Computed values

DFT (LDA) gives Ca4SiI2Br2 [P-42m] a ρ of 3.082 g/cc, an average nearest-neighbor distance ⟨dNN⟩ of 2.935 angstrom, a lattice constant a of 6.902 angstrom, a unit-cell edge length c of 6.809 angstrom, a Br–neighbour distance averaged over the 4 closest atoms of 3.014 angstrom and an I–neighbour distance averaged over the 4 closest atoms of 3.072 angstrom.
DFT-PBE predicts that cubic Si3As4 [P-43m, no. 215] has a ρ of 4.111 g/cc, an average nearest-neighbor distance ⟨dNN⟩ of 2.428 angstrom, a lattice constant a of 5.373 angstrom and a Si–neighbour distance averaged over the 4 closest atoms of 2.428 angstrom.
DFT-PBEsol predicts that hexagonal Mn9InGa2 [P-62m, no. 189] (remark: doubtful) has a ρ of 8.760 g/cc, an average nearest-neighbor distance ⟨dNN⟩ of 2.447 angstrom, a lattice constant a of 4.503 angstrom, a unit-cell edge length c of 8.081 angstrom, a Ga–neighbour distance averaged over the 12 closest atoms of 2.614 angstrom and an In–neighbour distance averaged over the 12 closest atoms of 2.626 angstrom.
DFT-PBE predicts that cubic Ba4TiSn3O12 [Im-3m, no. 229] has a ρ of 6.653 g/cc, an average nearest-neighbor distance ⟨dNN⟩ of 2.227 angstrom, a lattice constant a of 8.300 angstrom, a Ti–neighbour distance averaged over the 3 closest atoms of 2.018 angstrom and a Sn–neighbour distance averaged over the 3 closest atoms of 2.075 angstrom.
DFT-PBEsol predicts that tetragonal AgSbO3 [P4/mbm, no. 127] has a ρ of 7.687 g/cc, an average nearest-neighbor distance ⟨dNN⟩ of 2.089 angstrom, a lattice constant a of 5.488 angstrom, a unit-cell edge length c of 3.983 angstrom and a Sb–neighbour distance averaged over the 6 closest atoms of 2.006 angstrom.
DFT-PBEsol predicts that monoclinic YTaO4 [P21/c, no. 14] has a ρ of 7.113 g/cc, an average nearest-neighbor distance ⟨dNN⟩ of 2.011 angstrom, a lattice constant a of 5.832 angstrom, a unit-cell parameter b of 4.949 angstrom, a unit-cell edge length c of 5.760 angstrom and a conventional unit cell angle β of 110.4 degrees. Experiment gives YTaO4 (phase not stated) a density of 7.5 g/cm³ (Nb-activated phosphor).
DFT-PBE predicts that Zn3Cd2S3Se2 [Cm] has a ρ of 4.729 g/cc, an average nearest-neighbor distance ⟨dNN⟩ of 2.421 angstrom, a lattice constant a of 13.47 angstrom, a unit-cell parameter b of 4.056 angstrom, a unit-cell edge length c of 9.925 angstrom and a conventional unit cell angle β of 119.0 degrees.
DFT-PBE predicts that Ge3C [P-4m2] has a ρ of 5.452 g/cc, an average nearest-neighbor distance ⟨dNN⟩ of 2.189 angstrom, a Ge–neighbour distance averaged over the 4 closest atoms of 2.302 angstrom and a C–neighbour distance averaged over the 4 closest atoms of 2.122 angstrom.
DFT (LDA) gives GaAlO3 [R32] a ρ of 5.387 g/cc, an average nearest-neighbor distance ⟨dNN⟩ of 1.883 angstrom, a lattice constant a of 4.854 angstrom, a unit-cell edge length c of 13.12 angstrom and a Ga–neighbour distance averaged over the 6 closest atoms of 1.981 angstrom.
DFT-PBE predicts that wolframite-type ScNbO4 [P2/c, no. 13] has a ρ of 4.689 g/cc, an average nearest-neighbor distance ⟨dNN⟩ of 1.952 angstrom, a lattice constant a of 4.846 angstrom, a unit-cell parameter b of 5.754 angstrom, a unit-cell edge length c of 5.129 angstrom and a conventional unit cell angle β of 91.05 degrees.
DFT-PBE gives monoclinic LaYTa2O8 [P2, no. 3] a ρ of 7.437 g/cc, an average nearest-neighbor distance ⟨dNN⟩ of 2.005 angstrom, a lattice constant a of 5.242 angstrom, a unit-cell parameter b of 5.671 angstrom, a unit-cell edge length c of 5.427 angstrom and a conventional unit cell angle β of 96.59 degrees.
DFT-PBEsol gives tetragonal Si3GeO8 [P-4m2, no. 115] a ρ of 2.191 g/cc, an average nearest-neighbor distance ⟨dNN⟩ of 1.619 angstrom, a lattice constant a of 5.337 angstrom, a unit-cell edge length c of 7.582 angstrom, a Si–neighbour distance averaged over the 4 closest atoms of 1.612 angstrom and a Ge–neighbour distance averaged over the 4 closest atoms of 1.711 angstrom.